Computed values

| Formula | Symmetry | Functional | Remark | Hole mass (harmonic mean over directions) [m_e] |
|---|---|---|---|---|
| Pb2BiTaO6 | I4/m | LAK | - | 0.460 |
| Zr3Ge3Si6N16 | P1 | DFT (PBEsol) | doubtful | 2.425 |